Calculated properties

The (010) surface of InNbO4 (P2/c) (11.6 Å film) was studied in HSE06 hybrid DFT, where its mean NN distance equals 1.929 angstrom, its film thickness (nucleus to nucleus) equals 10.20 angstrom and its minimum nearest-neighbour distance equals 1.852 angstrom.

Within r2SCAN+D3(BJ), a nanosheet of monoclinic InSb5Se4Te5 (Cm) (N = 2 layers) is found to have a mean NN distance of 2.871 angstrom, a thickness excluding van der Waals radii of 17.60 angstrom and an average interlayer spacing of 10.19 angstrom.

A nanosheet of tetragonal VSiTe (P4/nmm) (N = 2 layers) was studied in r2SCAN+D3(BJ), where its mean NN distance equals 2.569 angstrom, its thickness excluding van der Waals radii equals 15.97 angstrom and its average interlayer spacing equals 9.604 angstrom.

Within r2SCAN meta-GGA, hexagonal MgYbGa4 (11-20) (P-6m2) (thickness t = 4.4 Å) is found to have a mean NN distance of 2.698 angstrom, a film thickness (nucleus to nucleus) of 2.385 angstrom and a minimum nearest-neighbour distance of 2.568 angstrom.

tetragonal BaCo2Si2 (101) (I4/mmm) (thickness t = 11.1 Å) was studied in r2SCAN meta-GGA, where its mean NN distance equals 2.372 angstrom, its film thickness (nucleus to nucleus) equals 10.11 angstrom and its minimum nearest-neighbour distance equals 2.087 angstrom.

Within r2SCAN meta-GGA, tetragonal BaAu2InBi (100) (I-4m2) (thickness t = 4.7 Å) is found to have a mean NN distance of 2.883 angstrom, a film thickness (nucleus to nucleus) of 2.917 angstrom and a minimum nearest-neighbour distance of 2.768 angstrom.

Within DFT (PBEsol), the (110) surface of Co2NiAg (P4mm) (3.7 Å film) is found to have a mean NN distance of 2.349 angstrom, a film thickness (nucleus to nucleus) of 2.148 angstrom and a minimum nearest-neighbour distance of 2.250 angstrom.

Within DFT (PBEsol), monoclinic SrSnS2 (010) (P21/m) (thickness t = 10.4 Å) is found to have a mean NN distance of 2.718 angstrom, a film thickness (nucleus to nucleus) of 8.164 angstrom and a minimum nearest-neighbour distance of 2.453 angstrom.

monoclinic Mg2HgSe3 (010) (Cc) (thickness t = 12.7 Å) was studied in HSE06 hybrid DFT, where its mean NN distance equals 2.555 angstrom, its film thickness (nucleus to nucleus) equals 10.90 angstrom and its minimum nearest-neighbour distance equals 2.505 angstrom.

Within r2SCAN meta-GGA, tetragonal Mg4GaSn (101) (P4/mmm) (thickness t = 15.2 Å) is found to have a mean NN distance of 2.791 angstrom, a film thickness (nucleus to nucleus) of 12.90 angstrom and a minimum nearest-neighbour distance of 2.701 angstrom.

Within HSE06 hybrid DFT, the (010) surface plane of monoclinic Ca2SiO4 (dicalcium silicate) (C2/c) (thickness t = 11.0 Å) is found to have a mean NN distance of 1.831 angstrom, a film thickness (nucleus to nucleus) of 9.876 angstrom and a minimum nearest-neighbour distance of 1.620 angstrom.

orthorhombic Sc2CuSe (010) (Cmcm) (thickness t = 10.5 Å) was studied in r2SCAN meta-GGA, where its mean NN distance equals 2.698 angstrom, its film thickness (nucleus to nucleus) equals 8.434 angstrom and its minimum nearest-neighbour distance equals 2.576 angstrom.

tetragonal Ti4NiZn (101) (P4/mmm) (thickness t = 11.4 Å) was studied in r2SCAN meta-GGA, where its mean NN distance equals 2.621 angstrom, its film thickness (nucleus to nucleus) equals 10.25 angstrom and its minimum nearest-neighbour distance equals 2.460 angstrom.

rhombohedral Fe6Co (0001) (R-3m) (thickness t = 17.0 Å) was studied in DFT (PBEsol), where its mean NN distance equals 2.378 angstrom, its film thickness (nucleus to nucleus) equals 15.89 angstrom and its minimum nearest-neighbour distance equals 2.305 angstrom.

tetragonal LaGa3Al (100) (I4mm) (thickness t = 4.5 Å) was studied in r2SCAN meta-GGA, where its mean NN distance equals 2.761 angstrom, its film thickness (nucleus to nucleus) equals 2.736 angstrom and its minimum nearest-neighbour distance equals 2.621 angstrom.

The (001) surface of CaSe2O5 (C2/c) (10.7 Å film) was studied in HSE06 hybrid DFT, where its mean NN distance equals 1.752 angstrom, its film thickness (nucleus to nucleus) equals 9.907 angstrom and its minimum nearest-neighbour distance equals 1.639 angstrom.